Relaxed structures from a DFT study of In on Al's site near the interface of amorphous Al2O3 on bixbyite In2O3(001)

They can include metastable forms and reference structures, such as a clean host or a free molecule. Learned potentials proposed many of the starting structures, and made any amorphous part.

A periodic cell (Al43In49O138), relaxed in r2SCAN:
230
Lattice="10.1571 0 0 0 10.1571 0 0 0 26.5713" pbc="T T T"
O 9.583 3.187 0.006
O 6.579 4.025 0.137
O 1.96 4.54 0.201
O 3.87 9.43 0.327
In 2.655 7.726 0.908
In 0.089 4.952 1.012
In 7.88 2.674 1.148
In 7.586 7.717 1.128
In 0.207 9.798 1.064
In 5.27 0.54 1.244
In 2.713 2.805 1.173
In 5.286 5.392 1.161
O 9.309 1.209 2.099
O 1.183 6.41 2.121
O 6.3 9.071 2.124
O 4.201 4.005 2.229
O 3.983 6.761 2.292
O 1.713 9.124 2.401
O 3.647 1.318 2.523
O 8.767 4.125 2.48
O 6.753 6.291 2.491
O 9.062 8.623 2.459
O 6.496 1.706 2.632
O 1.382 3.604 2.644
In 7.818 0.088 3.311
In 2.648 5.216 3.284
In 0.474 7.726 3.63
In 5.502 7.713 3.627
In 4.903 2.649 3.744
In 9.987 2.656 3.655
In 2.658 0.124 3.957
In 7.777 5.197 4.023
O 3.998 8.684 4.734
O 1.345 1.677 4.816
O 6.435 3.65 4.815
O 9.1 6.774 4.785
O 6.785 9.151 4.836
O 8.743 1.238 4.854
O 3.643 4.114 4.899
O 1.724 6.319 4.867
O 9.204 4 5.248
O 6.306 6.407 5.219
O 1.25 9.079 5.193
O 4.087 1.299 5.261
In 0.152 0.465 6.192
In 2.68 2.673 6.202
In 7.777 2.663 6.199
In 5.214 4.866 6.214
In 0.152 5.548 6.2
In 2.667 7.742 6.19
In 7.748 7.741 6.179
In 5.224 9.926 6.172
O 6.336 1.325 7.14
O 9.187 9.081 7.149
O 1.262 4.014 7.208
O 4.091 6.4 7.191
O 6.795 4.09 7.548
O 8.726 6.327 7.535
O 3.641 9.167 7.524
O 1.717 1.246 7.567
O 9.118 1.695 7.624
O 1.339 6.778 7.638
O 6.409 8.712 7.604
O 4.018 3.628 7.659
In 7.762 0.124 8.353
In 2.68 5.203 8.418
In 0.503 2.658 8.746
In 5.575 2.667 8.732
In 4.865 7.746 8.72
In 9.945 7.749 8.731
In 2.676 0.128 9.078
In 7.759 5.218 9.07
O 9.124 3.643 9.842
O 6.408 6.784 9.818
O 6.808 1.25 9.875
O 4.022 1.71 9.915
O 1.33 8.718 9.865
O 8.719 9.177 9.911
O 1.731 4.084 9.997
O 3.64 6.316 9.977
O 1.262 1.325 10.349
O 6.346 4.02 10.307
O 9.193 6.402 10.309
O 4.086 9.098 10.281
In 5.238 0.465 11.222
In 7.813 2.673 11.23
In 7.728 7.756 11.25
In 2.683 2.646 11.338
In 0.142 4.856 11.282
In 5.244 5.562 11.281
In 2.677 7.778 11.277
In 0.12 9.941 11.281
O 6.283 9.092 12.203
O 9.192 1.331 12.311
O 4.149 3.996 12.342
O 1.247 6.381 12.309
O 6.45 1.73 12.521
O 8.786 4.103 12.633
O 6.783 6.332 12.562
O 9.095 8.705 12.625
O 1.677 9.125 12.647
O 4.009 6.849 12.707
O 3.614 1.232 12.774
O 1.399 3.632 12.792
In 7.676 0.101 13.439
In 2.736 5.263 13.396
In 4.955 2.53 13.767
In 0.369 7.667 13.782
In 10.008 2.646 13.869
In 5.519 7.795 13.9
In 7.744 5.252 14.112
In 2.553 0.029 14.242
O 7.088 8.841 14.821
O 6.41 3.644 14.853
O 8.946 6.779 14.916
O 1.119 1.383 15.024
O 4.207 9.147 14.97
O 8.736 1.05 15.098
O 6.029 1.219 15.11
O 3.783 4.527 15.162
O 6.041 6.23 15.221
O 1.837 6.413 15.188
O 8.824 3.616 15.364
O 1.044 8.941 15.403
Al 7.468 2.226 15.656
Al 5.403 4.76 15.808
Al 4.873 0.263 16.032
Al 8.09 8.036 15.971
Al 10.124 0.244 16.069
O 3.47 1.38 16.137
O 1.395 3.816 16.124
Al 2.528 5.127 16.24
Al 1.495 7.545 16.624
Al 1.94 2.163 16.655
In 9.778 4.801 16.859
O 9.091 9.21 16.922
O 10.109 6.871 17.235
O 7.255 2.085 17.446
O 5.255 3.909 17.352
O 7.722 5.043 17.376
O 7.1 7.653 17.352
O 0.674 1.172 17.485
O 5.567 9.938 17.543
O 2.761 6.17 17.613
O 1.455 8.721 17.977
Al 6.925 3.686 18.066
O 2.468 2.997 18.348
Al 7.66 6.418 18.449
Al 9.813 8.315 18.394
Al 5.874 8.338 18.506
Al 4.182 3.249 18.608
Al 6.538 0.831 18.673
O 10.052 4.417 18.793
O 4.147 8.054 18.887
Al 0.775 0.808 19.241
O 6.171 6.592 19.328
Al 2.624 8.824 19.266
O 4.983 1.823 19.368
Al 3.487 6.355 19.352
O 8.86 7.161 19.528
Al 1.218 3.709 19.563
O 4.193 4.66 19.647
O 6.828 9.412 19.552
O 9.74 9.675 19.621
O 2.496 0.357 19.721
O 6.736 3.949 19.722
O 7.643 1.45 20.038
O 2.074 7.372 20.114
O 0.406 2.229 20.218
Al 5.883 5.373 20.605
O 1.983 4.859 20.734
Al 8.197 9.929 20.663
Al 3.941 1.068 20.775
Al 6.501 2.594 20.919
O 4.324 6.384 21.183
Al 8.485 6.89 21.273
O 3.083 2.504 21.497
Al 1.497 6.429 21.475
Al 9.336 2.366 21.556
Al 3.641 4.309 21.563
O 5.532 1.266 21.75
O 7.249 5.761 21.724
O 5.426 3.999 21.804
O 7.843 8.476 21.828
O 3.728 9.51 21.754
O 9.148 0.629 22.023
O 7.803 3.056 22.047
O 9.977 6.221 21.99
Al 4.003 7.759 22.225
O 0.25 3.452 22.548
O 2.357 7.348 22.761
O 1.482 0.964 22.943
Al 1.913 2.829 22.939
Al 6.916 4.286 23.054
Al 2.92 0.001 23.185
O 2.884 4.446 23.183
Al 10.133 0.1 23.381
Al 9.949 5.004 23.373
Al 6.918 8.343 23.368
Al 5.707 1.215 23.491
O 5.205 7.778 23.527
O 0.102 8.585 23.926
O 6.867 10.052 24.011
O 4.079 0.936 24.114
O 8.421 4.711 24.131
O 6.17 2.753 24.161
O 6.097 5.406 24.17
O 7.938 7.397 24.424
O 0.889 5.863 24.496
Al 1.743 7.662 24.494
O 2.516 9.305 24.618
O 1.673 3.014 24.71
O 9.471 1.035 24.793
Al 4.855 6.395 24.919
Al 2.433 4.789 25.038
Al 7.491 5.803 25.249
Al 7.908 0.356 25.394
O 3.147 6.795 25.356
Al 9.44 7.791 25.375
Al 0.448 2.184 25.62
Al 5.348 3.247 25.633
O 4.233 4.632 25.634
Al 3.216 0.436 25.739
O 6.059 6.771 26.288
O 0.879 8.05 26.291
O 8.604 9.146 26.315
O 4.239 1.973 26.429
O 6.923 1.183 26.528
O 8.806 6.338 26.512
O 1.581 1.094 26.562

A periodic cell (Al43In49O138), relaxed in HSE06:
230
Lattice="10.1571 0 0 0 10.1571 0 0 0 26.5713" pbc="T T T"
O 1.57 1.092 0.001
O 9.568 3.177 0.013
O 6.509 3.959 0.203
O 1.942 4.503 0.192
O 3.859 9.432 0.345
In 2.653 7.729 0.923
In 0.092 4.929 1.03
In 7.597 7.714 1.147
In 0.207 9.8 1.088
In 7.873 2.654 1.161
In 2.713 2.799 1.192
In 5.305 5.388 1.197
In 5.265 0.53 1.26
O 9.305 1.204 2.119
O 1.179 6.397 2.132
O 6.303 9.06 2.135
O 4.186 4.011 2.243
O 3.986 6.757 2.297
O 1.708 9.122 2.42
O 3.647 1.318 2.542
O 8.762 4.115 2.489
O 6.761 6.296 2.508
O 9.063 8.625 2.477
O 6.486 1.687 2.648
O 1.379 3.601 2.655
In 7.817 0.089 3.33
In 2.643 5.214 3.299
In 0.477 7.723 3.643
In 5.506 7.719 3.644
In 9.987 2.655 3.672
In 4.902 2.652 3.755
In 2.659 0.127 3.977
In 7.784 5.198 4.039
O 4.005 8.692 4.747
O 1.348 1.679 4.834
O 6.436 3.655 4.822
O 9.103 6.776 4.8
O 8.748 1.245 4.867
O 3.649 4.114 4.91
O 1.727 6.327 4.875
O 6.785 9.154 4.851
O 6.315 6.411 5.226
O 1.253 9.085 5.205
O 4.09 1.305 5.274
O 9.205 4.007 5.257
In 0.155 0.472 6.21
In 2.685 2.68 6.218
In 7.779 2.671 6.212
In 5.217 4.875 6.224
In 0.155 5.556 6.214
In 7.752 7.75 6.195
In 2.671 7.751 6.202
In 5.229 9.938 6.189
O 6.344 1.335 7.157
O 1.27 4.025 7.215
O 4.096 6.413 7.198
O 9.186 9.094 7.17
O 8.733 6.342 7.547
O 3.645 9.177 7.537
O 1.719 1.26 7.585
O 9.124 1.703 7.633
O 6.799 4.103 7.552
O 1.339 6.79 7.641
O 6.413 8.729 7.613
O 4.025 3.643 7.668
In 7.766 0.138 8.375
In 2.684 5.22 8.425
In 5.581 2.685 8.745
In 4.868 7.768 8.732
In 9.953 7.763 8.745
In 0.505 2.672 8.758
In 2.683 0.146 9.096
In 7.764 5.236 9.078
O 6.416 6.811 9.83
O 6.81 1.272 9.889
O 4.029 1.721 9.924
O 9.129 3.657 9.853
O 1.335 8.735 9.884
O 8.735 9.192 9.932
O 1.721 4.106 9.994
O 3.636 6.357 9.968
O 6.363 4.049 10.298
O 9.196 6.417 10.314
O 4.095 9.132 10.298
O 1.266 1.337 10.364
In 7.81 2.696 11.235
In 5.237 0.504 11.257
In 2.69 2.672 11.337
In 0.148 4.877 11.289
In 5.244 5.593 11.266
In 2.687 7.812 11.291
In 7.745 7.782 11.269
In 0.133 9.944 11.309
O 4.135 4.035 12.242
O 6.314 9.137 12.21
O 9.184 1.332 12.327
O 1.238 6.414 12.341
O 6.446 1.782 12.542
O 8.79 4.117 12.627
O 6.791 6.355 12.566
O 4.023 6.884 12.688
O 9.123 8.7 12.669
O 1.697 9.16 12.671
O 3.632 1.303 12.819
O 1.39 3.647 12.781
In 2.724 5.3 13.399
In 7.676 0.141 13.467
In 10.034 2.619 13.847
In 4.964 2.662 13.769
In 0.414 7.692 13.845
In 5.521 7.804 13.888
In 7.777 5.273 14.091
In 2.576 0.064 14.268
O 7.091 8.848 14.803
O 6.512 3.69 14.906
O 3.928 4.529 14.902
O 4.257 9.197 14.946
O 8.995 6.74 15.011
O 6.03 1.331 15.141
O 1.109 1.379 15.06
O 8.729 1.043 15.15
O 6.122 6.268 15.24
O 8.944 3.625 15.348
O 1.962 6.324 15.259
O 1.126 8.906 15.447
Al 7.509 2.294 15.714
Al 5.482 4.784 15.824
Al 4.888 0.327 16.004
Al 8.028 8.003 15.958
Al 10.138 0.19 16.09
O 3.439 1.338 16.191
O 1.579 3.852 16.284
Al 2.906 5.021 16.347
Al 1.936 2.135 16.727
In 9.887 4.891 16.709
Al 1.68 7.46 16.703
O 9.12 9.084 16.898
O 4.554 4.172 17.175
O 7.77 4.945 17.429
O 0.17 6.752 17.376
O 7.032 7.657 17.358
O 0.647 1.123 17.518
O 7.369 2.184 17.505
O 5.654 10.054 17.493
O 2.974 6.318 17.586
O 1.454 8.712 18.025
Al 7.444 6.333 18.408
Al 9.82 8.216 18.379
Al 5.885 8.509 18.445
O 2.414 2.877 18.49
Al 8.025 3.517 18.521
Al 4.144 3.279 18.613
O 9.784 3.912 18.64
Al 6.558 0.956 18.65
O 4.21 8.253 18.916
O 5.912 6.505 19.223
Al 0.776 0.716 19.263
Al 3.831 6.455 19.296
Al 2.618 8.796 19.312
O 5.007 1.872 19.378
O 8.719 7.057 19.459
O 6.834 9.515 19.54
Al 1.119 3.565 19.565
O 9.723 9.58 19.634
O 6.822 3.967 19.698
O 4.171 4.625 19.733
O 2.48 0.319 19.78
O 7.722 1.549 19.993
O 2.219 7.285 20.109
O 0.365 2.113 20.291
Al 5.88 5.319 20.62
O 1.835 4.738 20.695
Al 8.206 9.916 20.656
Al 3.95 1.042 20.778
Al 6.478 2.614 20.912
O 4.388 6.393 21.209
Al 8.483 6.869 21.243
Al 1.555 6.355 21.439
O 3.095 2.449 21.54
Al 3.609 4.247 21.52
Al 9.315 2.304 21.638
O 5.564 1.242 21.733
O 7.248 5.75 21.693
O 5.427 3.963 21.804
O 7.82 8.45 21.794
O 3.741 9.508 21.784
O 9.997 6.216 21.94
O 9.11 0.575 22.057
O 7.785 3.027 22.069
Al 4.003 7.75 22.239
O 0.212 3.424 22.578
O 2.356 7.323 22.752
Al 1.889 2.817 22.932
O 1.459 0.948 22.955
Al 6.911 4.258 23.079
O 2.821 4.456 23.117
Al 2.918 0.01 23.193
Al 10.131 0.072 23.41
Al 9.954 5.016 23.351
Al 6.909 8.344 23.357
Al 5.707 1.21 23.485
O 5.206 7.771 23.543
O 0.112 8.564 23.944
O 6.868 10.05 24.01
O 4.082 0.934 24.122
O 8.423 4.739 24.113
O 6.161 2.745 24.177
O 6.109 5.408 24.168
O 7.946 7.43 24.423
O 0.889 5.856 24.49
Al 1.752 7.648 24.487
O 2.518 9.3 24.618
O 1.674 3.004 24.701
O 9.466 1.024 24.804
Al 4.847 6.367 24.927
Al 2.414 4.773 25.03
Al 7.501 5.851 25.219
Al 7.902 0.34 25.404
O 3.145 6.787 25.369
Al 9.453 7.795 25.397
Al 0.448 2.185 25.627
Al 5.319 3.227 25.647
O 4.212 4.611 25.576
Al 3.21 0.429 25.749
O 6.064 6.734 26.295
O 0.886 8.055 26.311
O 8.61 9.143 26.335
O 4.22 1.958 26.444
O 6.921 1.155 26.546
O 8.804 6.344 26.51

A periodic cell (Al43In49O138, charge -1, net moment 1 μB), relaxed in HSE06:
230
Lattice="10.1571 0 0 0 10.1571 0 0 0 26.5713" pbc="T T T"
O 9.565 3.18 0.001
O 6.514 3.967 0.186
O 1.939 4.494 0.18
O 3.861 9.428 0.333
In 2.65 7.729 0.928
In 0.096 4.923 1.038
In 7.603 7.713 1.149
In 0.206 9.802 1.089
In 7.872 2.656 1.159
In 2.717 2.799 1.193
In 5.315 5.39 1.204
In 5.264 0.527 1.259
O 9.304 1.207 2.106
O 1.183 6.401 2.122
O 6.305 9.059 2.125
O 4.191 4.008 2.232
O 3.99 6.756 2.286
O 1.711 9.123 2.407
O 3.647 1.318 2.53
O 8.761 4.116 2.479
O 6.767 6.296 2.501
O 9.068 8.627 2.467
O 6.487 1.689 2.635
O 1.375 3.607 2.643
In 7.818 0.091 3.332
In 2.648 5.215 3.303
In 0.479 7.723 3.644
In 5.508 7.72 3.648
In 9.989 2.656 3.674
In 4.906 2.652 3.756
In 2.661 0.128 3.977
In 7.787 5.197 4.041
O 4.002 8.694 4.738
O 1.351 1.679 4.824
O 6.44 3.654 4.815
O 9.103 6.776 4.793
O 6.785 9.154 4.843
O 8.751 1.245 4.86
O 3.652 4.113 4.902
O 1.727 6.328 4.868
O 9.209 4.006 5.248
O 6.316 6.411 5.218
O 1.252 9.085 5.195
O 4.093 1.306 5.264
In 0.158 0.47 6.211
In 2.687 2.68 6.22
In 7.781 2.671 6.214
In 5.219 4.877 6.225
In 0.157 5.554 6.216
In 7.754 7.749 6.196
In 2.673 7.753 6.204
In 5.23 9.94 6.192
O 6.344 1.336 7.158
O 1.271 4.023 7.214
O 4.098 6.414 7.196
O 9.189 9.092 7.17
O 6.799 4.103 7.549
O 8.736 6.34 7.544
O 3.647 9.179 7.534
O 1.719 1.258 7.58
O 9.124 1.704 7.63
O 1.343 6.79 7.64
O 6.417 8.728 7.61
O 4.025 3.643 7.665
In 7.768 0.137 8.376
In 2.686 5.22 8.429
In 5.58 2.684 8.746
In 4.871 7.767 8.732
In 9.958 7.762 8.746
In 0.505 2.671 8.759
In 2.684 0.146 9.095
In 7.766 5.234 9.077
O 6.419 6.809 9.833
O 6.812 1.269 9.894
O 4.031 1.721 9.931
O 9.13 3.657 9.857
O 1.337 8.734 9.89
O 8.736 9.194 9.939
O 1.724 4.107 10.002
O 3.64 6.353 9.975
O 6.366 4.045 10.304
O 9.197 6.419 10.319
O 4.098 9.129 10.3
O 1.266 1.338 10.367
In 7.815 2.692 11.234
In 5.242 0.499 11.254
In 2.691 2.67 11.339
In 0.15 4.879 11.288
In 5.245 5.59 11.264
In 2.688 7.81 11.291
In 7.745 7.781 11.267
In 0.134 9.944 11.307
O 6.312 9.133 12.221
O 9.19 1.33 12.339
O 4.142 4.033 12.255
O 1.235 6.412 12.354
O 6.457 1.774 12.551
O 8.796 4.115 12.639
O 6.787 6.358 12.575
O 4.021 6.887 12.7
O 9.119 8.698 12.681
O 1.693 9.157 12.682
O 3.635 1.3 12.832
O 1.398 3.645 12.796
In 2.726 5.299 13.397
In 7.684 0.135 13.466
In 10.037 2.62 13.848
In 4.975 2.662 13.762
In 0.412 7.692 13.847
In 5.518 7.809 13.89
In 7.775 5.276 14.087
In 2.575 0.065 14.265
O 7.089 8.851 14.813
O 6.514 3.695 14.914
O 3.924 4.545 14.914
O 8.996 6.729 15.038
O 4.251 9.201 14.966
O 1.112 1.38 15.075
O 8.728 1.034 15.163
O 6.027 1.339 15.157
O 1.953 6.326 15.278
O 6.124 6.276 15.253
O 8.946 3.612 15.364
O 1.121 8.906 15.459
Al 7.512 2.294 15.718
Al 5.478 4.79 15.824
Al 4.882 0.337 16.012
Al 8.022 8 15.964
Al 10.134 0.189 16.095
O 3.44 1.347 16.223
O 1.578 3.858 16.3
Al 2.902 5.032 16.35
Al 1.93 2.136 16.729
In 9.885 4.906 16.696
Al 1.678 7.469 16.707
O 9.117 9.079 16.91
O 4.561 4.176 17.182
O 7.77 4.956 17.432
O 0.181 6.752 17.402
O 7.024 7.664 17.367
O 0.64 1.124 17.525
O 7.374 2.187 17.514
O 5.653 10.063 17.501
O 2.981 6.325 17.595
O 1.454 8.72 18.036
Al 7.437 6.339 18.412
Al 9.82 8.216 18.386
Al 5.88 8.521 18.444
O 2.411 2.873 18.499
Al 8.027 3.53 18.513
Al 4.141 3.275 18.608
O 9.782 3.919 18.639
Al 6.563 0.96 18.653
O 4.212 8.258 18.928
O 5.904 6.497 19.226
Al 0.777 0.713 19.264
Al 3.836 6.454 19.295
Al 2.618 8.795 19.321
O 5.011 1.874 19.384
O 8.711 7.061 19.465
O 6.833 9.516 19.543
Al 1.114 3.565 19.56
O 9.724 9.577 19.643
O 6.825 3.963 19.7
O 4.17 4.619 19.734
O 2.48 0.32 19.786
O 7.724 1.542 20.004
O 2.219 7.285 20.115
O 0.361 2.112 20.288
Al 5.878 5.312 20.62
O 1.83 4.737 20.689
Al 8.204 9.913 20.66
Al 3.949 1.042 20.779
Al 6.474 2.61 20.911
O 4.385 6.385 21.213
Al 8.479 6.867 21.246
Al 1.554 6.35 21.442
O 3.093 2.448 21.539
Al 3.606 4.247 21.515
Al 9.306 2.3 21.63
O 5.562 1.238 21.734
O 7.246 5.745 21.689
O 5.424 3.958 21.802
O 7.816 8.447 21.795
O 3.74 9.503 21.781
O 9.994 6.212 21.937
O 9.107 0.573 22.058
O 7.779 3.023 22.069
Al 3.998 7.746 22.239
O 0.205 3.421 22.568
O 2.351 7.324 22.751
O 1.457 0.944 22.945
Al 1.882 2.817 22.922
Al 6.907 4.252 23.081
O 2.811 4.459 23.105
Al 2.915 0.007 23.189
Al 9.948 5.01 23.349
Al 10.13 0.071 23.409
Al 6.905 8.341 23.359
Al 5.706 1.207 23.486
O 5.204 7.772 23.54
O 0.106 8.563 23.935
O 6.868 10.048 24.007
O 4.08 0.93 24.115
O 8.418 4.733 24.11
O 6.157 2.744 24.172
O 6.107 5.409 24.158
O 7.944 7.422 24.416
O 0.884 5.851 24.481
Al 1.747 7.646 24.491
O 2.515 9.299 24.613
O 1.67 3.002 24.687
O 9.467 1.026 24.798
Al 4.843 6.356 24.926
Al 2.412 4.774 25.023
Al 7.495 5.846 25.222
Al 7.904 0.342 25.402
O 3.141 6.777 25.355
Al 9.449 7.791 25.393
Al 0.449 2.187 25.625
Al 5.318 3.223 25.646
O 4.208 4.602 25.556
Al 3.209 0.429 25.747
O 6.06 6.729 26.286
O 0.888 8.046 26.294
O 8.61 9.142 26.324
O 4.219 1.956 26.435
O 6.916 1.162 26.532
O 8.802 6.343 26.503
O 1.571 1.09 26.56
